Formula	Symmetry	Case	Method	Result	measured
BPO4NH3	P3, #143	-	r2SCAN+D4	formation energy -1.7 eV per atom	-
NaInTe2	I4/mcm	-	r2SCAN+rVV10	density 5.29 g/cm³; cohesive energy 2.93 eV/atom	-
WN	P63/mmc	-	DFT (r2SCAN)	density 16.35 g/cm³; energy above competing phases 233 meV/atom; cohesive energy 6.63 eV/atom; states at Fermi level 0.38 per eV per atom	WN (hexagonal, P-6m2): density = 15940 kg/m³
BiSbClF7	P-1	-	hybrid DFT (HSE06)	computed least direct gap 5.26 eV; density 3.52 g/cm³	-
AlIn14Sb3As12	I-4, #82	start: r²SCAN	GW (G0W0 from r2SCAN)	computed band gap 0.4 eV	-
Al2Si2O7	C2/m, #12	-	DD-RSH-CAM	computed excess of the least direct gap over the band gap by DD-RSH-CAM 0.00 eV	-
garnet-type Ga3Sc2La3O12	-	-	DFT (r2SCAN)	formation energy -3.2 eV per atom	-
magnesium tungsten nitride (Mg3WN4)	Pnma, #62	-	r2SCAN+rVV10	volume 13 Å³ per atom	-